Computed values

Cs3RbPd2Te4 (C2), under 2 GPa pressure / r²SCAN / longest distance from Pd to its first shell of neighbours 2.660 Å / change in volume -7.324 %